Simulation summary

formula	system	theory	remark	result
Sn–O bond cleavage in Sn(OH)3-OSn(OH)3 (a cluster model of SnO2) by HF2⁻ in aqueous solution	1 further explicit water, etchant at 1 mol/L, a path on which the metal first binds the new group	LC-ωPBE-D3(BJ)/SMD//B3LYP-D4	this method missed its lab check; the change with temperature is unreliable; the metal has fewer neighbors than in many solids, so may react far more easily than its film; the metal may hold too few waters; with so few waters the separated reactants lie too high, so the etchant seems too reactive; ωB97M-V's barriers on metals are below measured ones; forms with a further bridge, which can be much lower, were left out	log10 of the Eyring rate per bond in s⁻¹ (80 °C, 1 mol/L of etchant) 6.1
gaseous Re(OH)2	name: dihydroxorhenium	PBE0-D3(BJ)//ωB97X-D3(BJ)	not checked against measurements; a ground state's spin is unsure	adiabatic ionization energy 7.50 eV; vertical electron affinity 0.54 eV
bare Mo(110)	surface Mo atom (bonded to 10 Mo, and to Cl and W of the adsorbate; 0.1 Å above the adsorbate-free surface's top heavy atom) beside the adsorbed product of the step WCl5 → WCl4* + Cl*, coverage 0.89 per nm²	r²SCAN on r²SCAN+rVV10 geometries	the product may have lower forms	Bader charge of Mo (ground state) 0.23 e; Bader charge of Mo (with the core hole, counting its charge) -0.22 e
vapor-phase BH3 addition to VOCl3 producing VH(BH2O)Cl3	-	ωB97X-D3(BJ)	-	B-H distance (broken bond, in the product) 3.84 Å; B-H Mayer bond order (broken bond, in the product) 0.00; V-H distance (new bond in the product) 1.54 Å; V-H Mayer bond order (new bond in the product) 0.87; B-O distance (new bond in the product) 1.36 Å; B-O Mayer bond order (new bond in the product) 1.10